DFT results

Crystal & Symmetry & System & Functional & Remark & Result \\
\hline
gas-phase reaction of IrCl3 with CH3CH(CH3)OH to form Ir(CH3CH(CH3)O)Cl2 by proton transfer and HCl elimination & - & - & ωB97M-V//ωB97X-D3(BJ) & this method missed its lab check on transition metals' reaction enthalpies; strong spin-orbit coupling is left out & ΔH$_r$(T = 298 K) 7.7 kJ/mol; reaction free energy ΔG at 100 °C and 1 bar 25.9 kJ/mol; reaction free energy ΔG at 200 °C and 1 bar 31.4 kJ/mol; reaction free energy ΔG at 300 °C and 1 bar 37.0 kJ/mol; reaction free energy ΔG at 400 °C and 1 bar 42.5 kJ/mol \\
HfSiO$_4$ & I4$_1$/amd & Al–H defect pair (Al$_{Si}$–H$_{i}$), charge +1, spin 1/2, about C1 symmetry, nucleus: O with 1 Si at 1.64 Å and 2 Hf at 2.17 to 2.31 Å, 2.77 Å from the atom with the most spin & r²SCAN on HSE06 geometries & - & ¹⁷O quadrupolar coupling constant C$_Q$ -2.18 MHz; local spin population from Voronoi analysis 0.033 electrons \\
zinc-blende GeSi & - & Au substituting for Si, ordered host, 1×10²⁰ defects per cm³ in charge state +1, excluding free-carrier scattering & HSE06 (partly with r²SCAN force constants) + T-matrix and Boltzmann transport & the same calculation in r2SCAN missed its lab check on dopants that give free carriers; rough, as its electronic state depends on the k-points; the real, disordered material conducts heat much less well; rough, as an atom is too loosely held to be harmonic; the force constants are rough & lattice thermal conductivity at 300 K with defect scattering from the mass difference only 43.4 W/m-K; κ$_L$ (300 K, defect IFC perturbation only) 22.1 W/m-K \\
V_O in amorphous In-Hf-Zn-O (In:Hf:Zn = 3:1:2 at. ratio) & - & - & HSE06 & a learned potential made the glass; not checked against measurements & σ of the lowest one-hop vacancy barrier over sites, charge +2 0.29 eV \\
amorphous phase of In-Ga-Zn-O with 1:2:1 cation stoichiometry & - & Ga atom (with a share of the trapped electrons; neighbours O at 1.89, 1.95 and 1.96 Å; nearest metal Ga at 2.49 Å; 2.61 Å from the defect) at interstitial H (charge -1; as a hydroxyl; nearest metals Zn at 2.3 Å, Ga at 2.6 Å, In at 2.7 Å, In at 2.7 Å and In at 2.8 Å) & HSE06 on r²SCAN geometries & such values missed their lab check; a learned potential made the glass; metals trap two of the electrons, and in HSE06 such forms are almost never as stable as charge +1; includes a lasting rearrangement of the glass & ⁷¹Ga quadrupolar coupling constant C_Q -27.3 MHz; quadrupolar asymmetry 0.68 \\
ZnO & P6$_3$mc & wurtzite, [0001] tension at a fixed hydrostatic pressure of 4 GPa, other stress components relaxed, stress and strain relative to the hydrostatic state & r2SCAN & on a k-mesh that may miss the band edges & calculated bandgap under a tensile strain of 22.5% 1.11 eV \\
alpha-GaN & - & Al–Li defect pair (Al$_{Ga}$–Li$_{Ga}$), charge 0, spin 1, about C1 symmetry, nucleus: Ga with 4 N at 1.92 to 1.94 Å, 1.94 Å from the atom with the most spin & HSE06 & the isotropic part lacks core polarization & ⁶⁹Ga principal hyperfine coupling constant (smallest in magnitude) -51.1 MHz; ⁶⁹Ga principal hyperfine coupling constant (second largest in magnitude) -52.7 MHz; largest-magnitude principal value of the ⁶⁹Ga hyperfine tensor -53.7 MHz \\
amorphous SiO$_2$ with one OH group per six Si atoms (Si$_{36}$O$_{75}$H$_6$ model) & - & reaction Si-O + HBr → Si-Br + H-O of one molecule with one Si-O bond, TS for attack on Si with 4 O ligands, at one bond of length 1.64 Å selected for a low transition state, leaving O attached to 2 Si at 125° relative to the bond & r²SCAN+rVV10 & the glass is a bond-switching model; the highest of 2 saddles; a higher saddle may lie on the way & distance between the attacked Si and the leaving O 2.05 Å; interatomic distance from the attacked Si center to the Br of the reacting molecule 2.32 Å; interatomic distance between the reacting molecule's Br and the migrating H 2.54 Å; r(leaving O···transferred H) 0.99 Å \\